Crystal; Symmetry; Case; Functional; Remark; Result
CuScSrTe3; Cmcm; -; DFT-HSE06; -; ΔE_f -1.33 eV/atom
MgCd4S2Se3; Cm; N substituting for S (next to 4 Cd), 1 in 6; r2SCAN+D4; -; ΔE_sub 4.15 eV
Hf3InTi(001) surface; Cmcm; d_slab = 8.7 Å; HISS; -; calculated band gap 0.00 eV
I5InPb2; Fmmm; Zn replacing In (Zn_In), 1 out of 4; TASK; -; "calculated largest E_g near the Fermi energy 2.193 eV; calculated occupied-unoccupied gap 2.193 eV"
Cd3MgS6Zn2; -; (10-10)-oriented slab, film thickness ca. 12 Å, Miller–Bravais indices {11-20} in the hexagonal parent, Te substitution at the outermost S positions; HSEsol; -; electron affinity 3.53 eV
AuGa7La2; P-4m2; neutral He interstitial defect (He_i), 30-atom supercell; r2SCAN+D4; -; average DOS within approximately ±0.4 eV of the Fermi level 0.266 states/eV per atom
Co4FeSb4; I4/m; -; DFT-r2SCAN; -; calculated band gap 0.00 eV
FePt4Zn(110) surface; P4/mmm; d_slab = 3.9 Å; HSE03; -; calculated band gap 0.00 eV
BiRh4Sb3Sr2; C222; neutral Rh monovacancy (V_Rh) (site 2 of 3), 30 atoms per supercell, pure elements as reference; MACE-MPA-0 (machine-learned potential); -; formation enthalpy 0.68 eV
ordered HfS0.25Se1.5Te0.25; P3m1; neutral Se monovacancy (V_Se) (site 1 of 6), 36-atom supercell; rVV10; -; average DOS within approximately ±0.4 eV of the Fermi level 0.330 states/eV per atom
silver metaborate; I-42d; H replacing O (H_O), 1 out of 16; DFT-r2SCAN; -; ΔE_sub 3.94 eV
Hf2PSSe; P1; -; OFR2; doubtful: it includes the strain energy of another functional's geometry; E_mix (ref. Hf2PSe2 and Hf2PS2, both R-3m) 0.503 meV atom⁻¹
alpha-niobium subcarbide(010) surface; Pnma; d_slab = 4.6 Å; DFT-HSE06; doubtful: it includes the strain energy of another functional's geometry; γ_surf 3.18 J/m^2
Mg2CoBr6; P-31m; -; r2SCAN+rVV10; -; "a-axis lattice constant 6.561 Å; c-axis length 6.208 Å; density 4.212 g/cm³; mean nearest-neighbour distance 2.613 Å; mean interlayer spacing ⟨d⟩ 6.208 Å"
Ni4P2Y(001) surface; P42/mnm; d_slab = 3.6 Å; SevenNet-l3i5 (machine-learned potential); -; γ_surf 1.58 J/m^2
Mg4ZnSn3; P4/mmm; (110) surface, 4.5 Å film; r2SCAN+D3(BJ)-ATM; doubtful; E_vac − E_F 3.85 eV
FeTi2V3; R-3m; Nb replacing Ti (Nb_Ti), 12.5% Nb doping; HSE12; -; average DOS within approximately ±0.4 eV of the Fermi level 0.426 states/eV per atom
Ge3Ta4V; I4/mcm; -; DFT-r2SCAN; -; average DOS within approximately ±0.4 eV of the Fermi level 0.505 states/eV per atom
Co4FeNi7(001) surface; P-1; d_slab = 12.0 Å; HSE03; -; "average DOS within approximately ±0.2 eV of the Fermi level 0.226 states/eV per atom; spin polarization P close to the Fermi level -10.98 %; maximum atom-resolved spin moment 3.355 μB"
InPtZnZr; F-43m; -; SevenNet-l3i5 (machine-learned potential); -; wavenumber of the lowest-lying optical phonon at the Brillouin zone centre (negative if imaginary) 66.71 cm⁻¹
BaGe2MgPt; I-4m2; -; DFT-HSE06; doubtful: it includes the strain energy of another functional's geometry; ΔE_f -0.65 eV/atom
In2Ga3AsSb4; Imm2; (010) surface, 8.8 Å film; DFT-HSE06; -; electron affinity 3.96 eV
Ag2GeIn2O6; C2/m; -; WC; -; calculated band gap 0.44 eV
GeInS3; -; Cd replacing In (Cd_In) in a sheet, 1 out of 8; DFT-r2SCAN; -; ΔE_sub 1.34 eV